We ran r2SCAN on PbV₂O₆ (space group P3̄) and found that its mass density is 5.81 g/cm^3, its energy relative to competing phases is 5 meV/atom and its cohesive energy is 5.54 eV atom⁻¹. As measured, PbV2O6 (Pnma) has a density of 5.88 g/cm³.